First-principles data

At the r²SCAN shifted to the HSE06 gap level, ZnInAlS4 [I-4] shows a photon energy hν at the 1 per micron onset of direct absorption of 3.23 eV, a theoretical absorption edge offset above E_g of 0.05 eV, a photon energy hν at the 10 per micron onset of direct absorption of 4.16 eV, an α_direct at λ = 589 nm of 0.00 per μm and an ideal solar cell efficiency η (thickness L = 0.5 μm, direct absorption) of 2.6 %.

According to DFT-r2SCAN, RbK3(O2)3 [R-3c] has an average partial charge on rubidium by Bader partitioning of 0.87 e, an average partial charge on potassium by Bader partitioning of 0.86 e and an average partial charge on oxygen by Bader partitioning of -0.57 e.

At the r²SCAN+rVV10 level, Ba2AgAuSb2 [P-6m2] shows an average partial charge on barium by Bader partitioning of 1.34 e, an average partial charge on silver by Bader partitioning of -0.34 e, an average partial charge on gold by Bader partitioning of -0.80 e and an average partial charge on antimony by Bader partitioning of -0.77 e.

At the DFT-r2SCAN level, Ni2Ge3S3 [R-3] shows a mean atomic volume of 17.1 Å³ per atom.

According to DFT-HSE06, potassium manganese chloride (KMnCl3) [Pnma] has a theoretical minimum direct band gap of 4.98 eV.

According to DFT-r2SCAN, La3Ni4In7 [C2/m] has an average partial charge on lanthanum by Bader partitioning of 1.41 e, an average partial charge on nickel by Bader partitioning of -0.73 e and an average partial charge on indium by Bader partitioning of -0.19 e.

At the DFT-r2SCAN level, Lu2MgGe2 [P4/mbm] shows a distance between nearest germanium atoms of 2.51 Å, a d_NN(Mg–Ge) of 2.81 Å and a d_NN(Lu–Ge) of 2.87 Å.

According to r²SCAN+rVV10, La4GeBiSe2 [P2/m] has a real part of the dielectric function at 633 nm of 6.6 and an imaginary permittivity ε″ at 633 nm of 6.9.

According to DFT-r2SCAN, La2MnCuAs2O2 [P-4m2] has an elastic tensor component C11 of 160 GPa, an elastic tensor component C12 of 46.0 GPa, an elastic tensor component C13 of 58.8 GPa, an elastic tensor component C33 of 88.6 GPa, an elastic tensor component C44 of 40.2 GPa and an elastic tensor component C66 of 53.0 GPa.

According to r²SCAN+U shifted to the HSE06 gap, CrPu(BO3)2 [R-3] has a long-wavelength index of refraction of 1.90, an optical dielectric constant of 3.61, a refractive index n (λ = 589 nm) of 1.94, a long-wavelength Δn of 0.047, a Δn at 589 nm of 0.048 and an Abbe coefficient of 29.

At the DFT-HSE06 level, SrRhBi [P21/c] shows a theoretical E_g^SOC of 0.00 eV.

At the r²SCAN+rVV10 level, FeCrTe4 [P2/m] shows an iron 3d occupation number per atom of 6.7, an occupied Fe 3d band center relative to the Fermi level of -2.94 eV, a chromium 3d occupation number per atom of 4.9, an occupied Cr 3d band center relative to the Fermi level of -2.11 eV, a tellurium 5s occupation number per atom of 1.9 and an occupied Te 5s band center relative to the Fermi level of -11.28 eV.